Calculated properties

DFT-PBEsol run on orthorhombic B3N2P (space group Imm2), (100) biaxial strain, ε = -1.5% finished: lowest zone-centre optic mode frequency (negative when imaginary) = 353.2 cm-1, orientation-averaged phonon thermal conductivity at 300 K = 224.4 W/(m K), directionally averaged lattice thermal conductivity at 300 K without isotope scattering = 251.4 W/(m K)
hybrid DFT (HSE06) run on Ba2Al6BiSb (space group Amm2) finished: theoretical E_gap = 0.0 eV
SOGGA run on monoclinic MgHfSiO5 (space group Cc), at 12 GPa finished: average electronic part of the relative permittivity = 3.470, direction-averaged n(0) = 1.863
DFT (LDA) run on rhombohedral Sn2AsS (space group R-3m) finished: E_form = -0.2 eV atom⁻¹
DFT-PBEsol run on Au5Sn (space group C2) (remark: without LO-TO splitting) finished: highest-frequency Γ mode without LO–TO splitting = 144 cm-1
DFT (LDA) run on tetragonal Ge2N2O (space group I4/mmm) (remark: without LO-TO splitting) finished: highest-frequency Γ mode without LO–TO splitting = 994 cm-1
rev-vdW-DF2 run on cubic TaCr2 (space group Fd-3m), uniaxial strain ∥ [111]: +2% finished: average DOS within approximately ±0.2 eV of the Fermi level = 1.032 states/eV per atom
BEEF-vdW run on KAsS2 (space group P-3m1) finished: lowest zone-centre optic mode frequency (negative when imaginary) = -76.25 cm-1
PBEsol+SOC run on cubic Co7Al (space group Fm-3m), uniaxial strain ∥ [001]: +0.75% finished: net spin moment = 1.3 Bohr magnetons per atom
DFT (LDA) run on monoclinic ScSn3C3N (space group Pm) (remark: doubtful: it includes the strain energy of another functional's geometry) finished: E_form = 0.2 eV atom⁻¹
DFT (r2SCAN) run on tetragonal ordered Mg0.5Cd0.5SnP2 (space group I-4) finished: CBM effective mass = 0.12 m_0
HSE06+D3 run on monoclinic PNO2F6 (space group C2/m), at 3 GPa finished: theoretical E_gap = 6.0 eV